Q: What does BEEF-vdW give for Co substituting for Si (Co$_{\mathrm{Si}}$) in VSi$_2$ in P3$_2$12 (1 in 18)?
A: The density of states N(E) averaged over approximately E$_F$ ± 0.4 eV is 0.582 states/eV per atom.

Q: What does N12 give for Bi$_3$Ni$_2$CoLa$_9$ in P$\bar{3}$m1?
A: The density of states N(E) averaged over approximately E$_F$ ± 0.4 eV is 1.260 states/eV per atom.

Task: estimate the DFT (LDA) result for Y2Ni6AlTl3 in C2/m.
Answer: density of states N(E) averaged over approximately E$_F$ ± 0.4 eV 0.871 states/eV per atom

Q: What does DFT-HSE06 give for a neutral Mo vacancy (V$_{\mathrm{Mo}}$) (next to 2 Ta and 6 W) in Mo$_6$W$_5$Ta in Immm (24-atom cell)?
A: The density of states N(E) averaged over approximately E$_F$ ± 0.4 eV is 0.390 states/eV per atom.

Task: estimate the DFT-HSE06 result for Sn substituting for Al in Cr3Al in Pm-3n (1 in 8).
Answer: density of states N(E) averaged over approximately E$_F$ ± 0.4 eV 0.539 states/eV per atom

Q: What does HISS give for Hf3Ni4Ge2Si2 in C2/m?
A: The density of states N(E) averaged over approximately E$_F$ ± 0.4 eV is 0.227 states/eV per atom.

Task: estimate the DFT-PBEsol result for As substituting for Ge in Hf2Ti2GeSi7 in C2 (1 in 4).
Answer: density of states N(E) averaged over approximately E$_F$ ± 0.4 eV 0.320 states/eV per atom

Task: estimate the DFT-PBEsol result for α-V$_2$Cu$_3$O$_8$ in P$\bar{1}$.
Answer: density of states N(E) averaged over approximately E$_F$ ± 0.4 eV 0.319 states/eV per atom

Task: estimate the DFT-r2SCAN result for neutral interstitial Ni (Ni$_{\mathrm{i}}$) in NiPt$_3$La$_4$ in Pmm2 (32-atom cell).
Answer: density of states N(E) averaged over approximately E$_F$ ± 0.4 eV 0.708 states/eV per atom

Task: estimate the DFT-PBEsol result for IrMg$_6$ in Cmcm.
Answer: density of states N(E) averaged over approximately E$_F$ ± 0.4 eV 0.456 states/eV per atom

Q: What does HISS give for neutral B in an interstitial position (B$_{\mathrm{i}}$) in TiLaGe$_3$ in P6$_3$/mmc (30-atom cell)?
A: The density of states N(E) averaged over approximately E$_F$ ± 0.4 eV is 0.281 states/eV per atom.

Q: What does HISS give for neutral Ag on the Pd site (Ag$_{\mathrm{Pd}}$) (site 4 of 4) in AgPd$_9$Pt$_2$ in P4/mmm (24-atom cell)?
A: The density of states N(E) averaged over approximately E$_F$ ± 0.4 eV is 0.797 states/eV per atom.